First-principles data

Nb5Se2 (space group I4/mmm) was studied in r2SCAN+rVV10, where its volumetric mass density equals 7.83 g/cm^3.
V₃InSb₅ (space group P6/mmm, No. 191) was studied in r2SCAN+rVV10 (remark: elastically unstable), where its volumetric mass density equals 6.68 g/cm^3.
Sr2CaMoO6 (space group Pmmn) was studied in r2SCAN meta-GGA, where its volumetric mass density equals 4.76 g/cm^3.
Within r2SCAN+U+rVV10, MnSn₂F₆ (space group C2/c, No. 15) is found to have a volumetric mass density of 4.28 g/cm^3.
Within r2SCAN+rVV10, Ag₅PTe₂Se₄ (space group Amm2, No. 38) is found to have a volumetric mass density of 6.43 g/cm^3.
Within r2SCAN+U, LaNbVO₆ (space group C2, No. 5) is found to have a volumetric mass density of 5.22 g/cm^3.
Within r2SCAN meta-GGA, BaZn₂Al (space group Cmcm, No. 63) (remark: elastically unstable) is found to have a volumetric mass density of 4.98 g/cm^3.
LaPt5Sb (space group R-3) was studied in r2SCAN meta-GGA (remark: elastically unstable), where its volumetric mass density equals 15.6 g/cm^3.
Within r2SCAN meta-GGA, PbGaF5 (space group I4/m) is found to have a volumetric mass density of 6.37 g/cm^3.
Within r2SCAN+U, CaFe₂O₂(PO₄)₂ (space group Fddd, No. 70) is found to have a volumetric mass density of 3.80 g/cm^3.
SrTiO₃ (strontium titanium oxide) (space group Imma, No. 74) was studied in r2SCAN meta-GGA, where its volumetric mass density equals 5.11 g/cm^3. Experiment gives SrTiO3 (Pm-3m) a density of 5.117 g/cm³ (single crystal).
Within r2SCAN meta-GGA, Ba₂Pt₄InGe₃ (space group P4̄m2, No. 115) is found to have a volumetric mass density of 10.7 g/cm^3.
VMoF₆ (space group Fm3̄m, No. 225) was studied in r2SCAN+U, where its volumetric mass density equals 3.41 g/cm^3.
Within r2SCAN+rVV10, AuRuF₆ (space group C2/m, No. 12) is found to have a volumetric mass density of 6.37 g/cm^3.
Within r2SCAN+rVV10, Cs₂Pd₃USe₆ (space group Fmmm, No. 69) is found to have a volumetric mass density of 6.21 g/cm^3.
Within r2SCAN+rVV10, PSe₂ (space group C2/m, No. 12) is found to have a volumetric mass density of 4.43 g/cm^3.